Computed values

Compound	Symmetry	System	Theory	Remark	Result
alpha-quartz SiO2	P3221	Br on O's site	DD-RSH-CAM	a charge may not be stable; this method missed its lab check on levels	zero-phonon line for hole capture in charge state 0 7.55 eV; reorganization energy for hole capture by the q = 0 defect 3.22 eV; mean phonon energy of the q → q + 1 hole-capture transition with q = 0 63 meV; Huang–Rhys factor S (lower bound, hole capture, q = 0) 51.4; classical hole capture barrier from the configuration coordinate diagram (initial charge 0) 1.46 eV; luminescence peak if a centre of charge 0 captures a hole radiatively 4.33 eV
H_i in amorphous InGaZnO4 generated with a cooling rate of 270 K/ps	-	168-atom model no. 6	DFT (r2SCAN)	a learned potential made the glass; not checked against measurements	arithmetic mean of the energies at all O sites, relative to the lowest-energy form found, at charge +1 0.87 eV; σ_E over all O sites, q = +1 0.33 eV
BN (boron nitride)	F-43m, cubic	1/2⟨110⟩{001} edge dislocation, b = 1/2⟨110⟩, ξ ∥ ⟨110⟩, (001) glide plane, most favourable core geometry identified, periodic array of dipoles with cores spaced 11 Å	DFT (r2SCAN)	not checked against measurements; the crystal between the cell's cores is strongly sheared	minimum B-N bond length in the N core 1.45 angstrom; longest B–N bond length in the N dislocation core 1.79 angstrom; d(N-N) at the N core 1.56 angstrom
non-crystalline HfO2 with 6.7 surface OH groups per square nanometer	-	reaction Hf(NEtMe)4 → HfC12H32N4(H)* (in which the surface's O-H bond parts, with what it took from the surface in brackets; Hf(NEtMe)4 = tetrakis(ethylmethylamido)hafnium) at a full inhibitor layer of butanethiol (bound by BuSH + OH* → C4H9S* + H2O; 3.3 per nm²), 1.19 nm² surface unit cell	optB88-vdW//r2SCAN+rVV10	not checked against measurements; from a constrained structure, not a true saddle; one patch of a glass that a learned potential made; the top may be a constrained point on the way into the layer	transition-state energy relative to the separated reactants -0.57 eV; transition-state energy difference between the inhibited and uninhibited surfaces (inhibited − uninhibited, each at its best site) 1.16 eV
gaseous MnMe2	-	name: dimethylmanganese	ωB97M-V//ωB97X-D3(BJ)	-	multiplicity of the most stable spin state 6
pair of neutral Mg and As atoms in vacuum	-	lowest-energy electronic solution found, head-on encounter, energy as E_CM	scalar-relativistic ωB97M-V	not checked against measurements	minimum interatomic separation R_min in a collision at 1 eV 1.987 angstrom; minimum interatomic separation R_min in a collision at 3 eV 1.803 angstrom; minimum interatomic separation R_min in a collision at 10 eV 1.526 angstrom; minimum interatomic separation R_min in a collision at 30 eV 1.207 angstrom; minimum interatomic separation R_min in a collision at 100 eV 0.904 angstrom; minimum interatomic separation R_min in a collision at 300 eV 0.685 angstrom
TaI* → Ta* + I* on Al-terminated Al3Ta(110)	-	-	rev-vdW-DF2	-	transition-state Ta–I bond length for the bond being broken 5.01 angstrom; modulus of the imaginary harmonic frequency of the transition structure on a rigid slab 17 cm^-1; q_Bader(ads) at the TS -1.11 e; E_ZPE(TS) − E_ZPE(IS) -0.01 eV
H_i in a supercell of a-ZrO2 between TiN(001) electrode slabs with an added 5.2 O per nm²	-	interface 1, 8.1 Å from the electrode's outer plane, in the amorphous ZrO2 film, 8.6×10¹³ /cm²	hybrid DFT (HSE06)	one site in one model; includes a wider rearrangement of the stack; only one void was searched; not checked against measurements	E_f at the electrode's E_F (H2 molecule reference) -0.01 eV
bimolecular gas-phase insertion step SiF2 + MoO2Cl2 → MoO2(SiClF2)Cl	-	-	transition-state theory with Eckart tunneling on r2SCAN-D4//ωB97X-D3(BJ)	the same calculation in ωB97M-V missed its lab check on rates; a lower saddle may exist; may be far slower at low pressure	log10 k at 100 °C (high-pressure limit, k in cm³ molecule⁻¹ s⁻¹) -14.4; log10 k at 200 °C (high-pressure limit, k in cm³ molecule⁻¹ s⁻¹) -14.4; log10 k at 300 °C (high-pressure limit, k in cm³ molecule⁻¹ s⁻¹) -14.4; log10 k at 400 °C (high-pressure limit, k in cm³ molecule⁻¹ s⁻¹) -14.4
Re/1H-TaS2 free-standing monolayer with one S2 double vacancy, both S atoms of a column removed (one Re atom)	-	in its adsorbed configuration	rev-vdW-DF2	the same calculation in r2SCAN+rVV10 missed its lab check	normal distance to the central plane of the 2D layer 1.30 angstrom
gaseous Hf(NEt2)2	-	name: bis(diethylamido)hafnium	binary-encounter-Bethe (BEB) theory on Hartree-Fock orbitals with an ωB97M-V threshold	not checked against measurements; Hartree-Fock's electronic state may differ from DFT's	total cross section for ionization by electron impact at 8 eV 1.35 Å²; total cross section for ionization by electron impact at 10 eV 2.65 Å²; total cross section for ionization by electron impact at 12 eV 4.06 Å²; total cross section for ionization by electron impact at 15 eV 6.79 Å²; total cross section for ionization by electron impact at 20 eV 13.2 Å²; total cross section for ionization by electron impact at 30 eV 22.5 Å²
free-standing (101) slab of tetragonal (P42/nmc) Hf0.5Zr0.5O2 with 5 cation layers	-	1 HCl adsorbed on each side of the slab per 45 Å² cell, Hf and Zr on alternating planes, indexed to a 3.6 × 3.6 × 5.2 Å bulk cell	r2SCAN+rVV10	not checked against measurements	surface energy (mean of both faces, relative to the crystal and free HCl at 0 K) 0.74 J m-2; formation energy relative to monoclinic P21/c bulk and gas-phase HCl at 0 K 303.9 meV per cation; ΔE_bulk of the parent phase relative to the m-phase (P21/c) 94.9 meV per cation; reaction energy per HCl taken up by the bare film (negative if exothermic) -2.151 eV